With PET-OMAD-S (machine-learned potential), we obtain for WNbAlN3 (space group P-62c) a bulk elastic modulus of 287 GPa.

With WC, we obtain for SiC (silicon carbide) (space group P3m1, trigonal) an energy per atom referenced to the P63mc structure of 1.07 meV/atom.

Calculations on CsRbSnI6 (space group P4_2/mmc, tetragonal) with DFT (PBE) (remark: doubtful: it includes the strain energy of another functional's geometry) yield a relative energy vs. F-43m ordering of -0.198 meV/atom.

With DFT (PBEsol), we obtain for In2GaAlO6 (space group P-6m2) a theoretical minimum vertical band gap of 2.107 eV.

With GFN1-xTB (tight binding), we obtain for InGa4N5 (space group R3m, rhombohedral) (shear strain of +4.5% between the [11-20] and [1-100] directions) an E_strained − E_unstrained of 4.409 meV/atom and a shearing stress of 2.301 GPa.

With HSE06 hybrid DFT, we obtain for rutile titanium dioxide (space group P4_2/mnm, tetragonal) a theoretical energy gap of 3.32 eV. When it is measured, the band gap is 3.02 eV (rutile).

Calculations on W2S3Se (space group Pmm2, orthorhombic) with PET-OMAD-S+D3(BJ) (machine-learned potential) yield a heat of formation of -0.91 eV atom⁻¹.

Calculations on TaNb2PO10 (space group P-4, tetragonal) with PET-OMat-S+D3(BJ) (machine-learned potential) yield a Hill shear modulus of 44.85 GPa, an isotropic Young's modulus in the Voigt–Reuss–Hill (VRH) scheme of 102.9 GPa, an elastic stiffness coefficient c11 of 145.1 GPa, an elastic stiffness coefficient c12 of -13.56 GPa, an elastic stiffness coefficient c13 of 22.09 GPa and an elastic stiffness coefficient c33 of 88.50 GPa.

With MACE-MPA-0 (machine-learned potential), we obtain for HfZr2NbO8 (space group Pmm2, orthorhombic) ([001] axis strained uniaxially by -1.6%) an E_strained − E_unstrained of 2.823 meV/atom and a tension-positive uniaxial stress of -5.085 GPa.

With DFT-LDA, we obtain for VSnAs2Cl2 (space group P2/m, monoclinic) (under an applied pressure of 2 GPa) a magnetic moment of 0.07 μB/atom.

With DFT (PBE), we obtain for Ba3ZrTi2O9 (space group Cmmm, orthorhombic) ([100] axis strained uniaxially by -0.8%) an average volume per atom of 13.8 Å³ per atom.

With DFT (PBE), we obtain for Na2SrSnO4 (space group P-6m2, hexagonal) ([0001] axis strained uniaxially by -0.8%) a me* of 0.44 m_0.

Calculations on Ta3Nb2VN6 (space group P-6, hexagonal) ([0001] axis strained uniaxially by -1%) with DFT (PBE) yield a theoretical energy gap of 0.00 eV.

With PET-OMat-S+D3(BJ) (machine-learned potential), we obtain for Al4PAs3 (space group R3m) (remark: without LO-TO splitting) a highest-frequency Γ mode without LO–TO splitting of 441 cm⁻¹.

With DFT (PBEsol), we obtain for ScInN2 (space group P-3m1, trigonal) a me* of 0.36 m_0.

Calculations on Zr3Ge3N8 (space group R3, rhombohedral) with PET-OMat-S (machine-learned potential) yield an elastic stiffness coefficient c11 of 159.3 GPa, an elastic stiffness coefficient c12 of 94.48 GPa, an elastic stiffness coefficient c13 of 139.4 GPa, an elastic stiffness coefficient c33 of 244.2 GPa and an elastic stiffness coefficient c44 of 42.24 GPa.

With PET-MAD-S 1.6 (machine-learned potential), we obtain for In3Al2AsSb4 (space group R3m, rhombohedral) an average volume per atom of 31.3 Å³ per atom.

Calculations on ScInO3 (space group R3c, rhombohedral) with HSEsol yield a theoretical energy gap of 4.34 eV.

With r2SCAN meta-GGA, we obtain for a 2D slab of HfSn2Te3S2Se a work function Φ of 5.58 eV.

Calculations on Mg14SiSb (space group Amm2, orthorhombic) with SevenNet-l3i5 (machine-learned potential) yield a heat of formation of 0.02 eV atom⁻¹.

With r²SCAN+D3(BJ), we obtain for a 2D slab of Sb2Te3 (antimony telluride) a theoretical energy gap of 0.97 eV.

Calculations on Mn2ZrGeO6 (space group R3) with DFT (PBEsol) yield a heat of formation of -2.09 eV atom⁻¹.

With DFT (PBEsol), we obtain for Cu4InBi (space group F-43m, cubic) a heat of formation of 0.07 eV atom⁻¹.

Calculations on PdNiSi2 (space group Pmc21) (+1% uniaxial strain along [001]) with DFT (PBEsol) yield a DOS within ~0.2 eV of EF of 0.281 states/eV per atom and a tension-positive uniaxial stress of 2.007 GPa.